Simulation summary

With transition-state theory on r2SCAN+rVV10, we obtain for the reaction Hf(NEtMe)4 → Hf(NEtMe)3* + NEtMe* (Hf(NEtMe)4 = tetrakis(ethylmethylamido)hafnium) at a full inhibitor layer of pyridine (bound by pyridine → pyridine*; 2.5 per nm²) on clean Ru(0001) (1.57 nm² surface unit cell, gas-phase pressure of 10 Pa) (remark: not checked against measurements; an unconfirmed saddle; the inhibitors move aside, over an unknown barrier; the product can fall back, so it assumes a further step that takes 1 s; with estimated vibrations) a common logarithm of the net per-site reaction rate in s⁻¹ at 150 °C, competition from other reactions ignored of -9.3, a common logarithm of the net per-site reaction rate in s⁻¹ at 250 °C, competition from other reactions ignored of -11.0 and a common logarithm of the net per-site reaction rate in s⁻¹ at 350 °C, competition from other reactions ignored of -12.4.
With ωB97M-V//ωB97X-D3(BJ), we obtain for dissociative electron attachment to gas-phase BH2(SiH3) producing BH2⁻ and SiH3 (remark: not checked against measurements; a ground state's spin is unsure) a thermochemical reaction threshold ΔE(0 K) of 3.45 eV.
With r2SCAN ΔSCF on r2SCAN+rVV10 geometries, we obtain for a C atom (bonded to 2 H and 2 C) of intact adsorbed Si(nPr)Cl3 on a-Al2O3 (7.2 OH/nm²) (adsorption density 0.90 nm⁻²) (remark: not checked against measurements; one small patch, and a learned potential made the glass; the surface is metastable, as it has a lower form; at best metastable, as a reacted form is lower; a bond of the surface opens) a core-level C 1s binding-energy shift (relative to C bonded to 2 H and 2 C in gaseous Si(nPr)Cl3) of -1.01 eV, an initial-state part of the C 1s shift (relative to C bonded to 2 H and 2 C in gaseous Si(nPr)Cl3) of -0.17 eV and a final-state (screening) part of the C 1s shift (relative to C bonded to 2 H and 2 C in gaseous Si(nPr)Cl3) of -0.84 eV.
With rev-vdW-DF2//r2SCAN+rVV10, we obtain for the etch reaction GaF3(s) + 3 HNMe2(g) → Ga(NMe2)3(g) + 3 HF(g) of bulk GaF3 (R-3c) (remark: only r2SCAN+rVV10 has a lab check's verdict) a ΔE_rxn per atom removed (overall reaction) of 3.59 eV.
With PBE0-D3(BJ) on r2SCAN+rVV10 geometries, we obtain for one Ar atom in organosilica glass (SiCOH) with equimolar CH3 and Si (model composition Si22C22O33H66) (lowest-energy site in one cell, centered 2.22 Å from the nearest atom of the pristine glass, shortest contact Ar–H 2.74 Å) (remark: not checked against measurements; the glass is a bond-switching model) an insertion energy (from the gas phase, negative when bound) of -0.11 eV.
Calculations on the Mg_Al–H_i complex in 2H-AlN (ground-state structure at each charge state q) with HSEsol (remark: the pair may not be bound; not checked against measurements) yield a transition level (0/2−) above Ev of 4.02 eV, a pressure dependence of the (0/-2) level above EV, d(ET − EV)/dP of 8 meV/GPa and a pressure coefficient of the depth of the (0/-2) charge transition level below the conduction band edge of 35 meV/GPa.
With HSE06 on r2SCAN geometries, we obtain for an O atom (bonded to 4 In; to 3 In without the defect; 2.90 Å from the defect) at interstitial H (charge +1; as a hydroxyl; nearest metals In at 2.5 Å, In at 2.6 Å, In at 2.8 Å, In at 2.9 Å and In at 2.9 Å) in amorphous In-Ga-Zn-O (In:Ga:Zn = 10:1:1) (remark: such values missed their lab check; a learned potential made the glass; the structure isn't a minimum in HSE06; includes a lasting rearrangement of the glass) an oxygen-17 quadrupolar coupling C_Q of -3.39 MHz.
Calculations on a free-standing (001) slab of polar orthorhombic (Pca21) HfO2 with 6 cation layers (polarization axis c, +3% applied biaxial strain, 1 OH⁻ bound to the positively poled surface and as many H⁺ to the negatively poled one per 28 Å² cell) with one-shot HSE06 on r2SCAN+rVV10 orbitals and geometries (remark: not checked against measurements; rough, as the bare film leaves this phase) yield a reaction energy ΔE per +/− charge pair deposited on the surfaces of the adsorbate-free slab, with H2O as reactant (negative if downhill) of -0.237 eV.
Calculations on solid-phase Mn(CO)5I (molecular crystal, space group Cmcm, 2 formula units per primitive cell) with rev-vdW-DF2 (remark: this method missed its lab check on differences between like compounds; probably too high, as the crystal has no thermal expansion or disorder) yield an entropy change on sublimation at 298 K and 1 bar of 197 J/(mol K).
Calculations on polar orthorhombic (space group No. 29) HfO2 co-substituted with Gd (12.5% of cation sites) and Si (6.25% of cation sites) plus compensating O-site vacancies (3.12% of O sites) (0 GPa, Hf26Gd4Si2O62 quasirandom supercell, single configuration) with r2SCAN+rVV10 (remark: the polar phase is strongly distorted) yield a volume per cation site of 34.20 Å^3 and an average polar distortion amplitude per anion, measured from the fluorite positions of 0.156 Å.
Calculations on Si–H bond rupture in aqueous medium with F⁻ as the etching species (SiGe represented by the cluster Si(GeH3)(SiH3)2–H) (extra explicit waters: 3, etchant: 1 M, mechanism: associative) with LC-ωPBE-D3(BJ)/SMD//B3LYP-D4 (remark: this method missed its lab check) yield a maximum Gibbs energy rise from the reactants or any minimum to a later transition state at 25 °C of 136.2 kJ mol⁻¹ and a log10(k_Eyring/s⁻¹) per bond at 25 °C with 1 mol/L etchant of -11.1.
Calculations on an adlayer of CH3 on Si-terminated NbSi2(10-12) (1.53 nm² cell) with rev-vdW-DF2 yield an electron work function at a surface coverage of 0.7 nm⁻² of 4.68 eV, a mean Bader partial charge summed over each adsorbate, at 0.7 adsorbates per square nanometer of -0.66 e, an electron work function at a surface coverage of 2.6 nm⁻² of 3.98 eV, a mean Bader partial charge summed over each adsorbate, at 2.6 adsorbates per square nanometer of -0.69 e, an electron work function at a surface coverage of 3.9 nm⁻² of 3.79 eV and a mean Bader partial charge summed over each adsorbate, at 3.9 adsorbates per square nanometer of -0.69 e.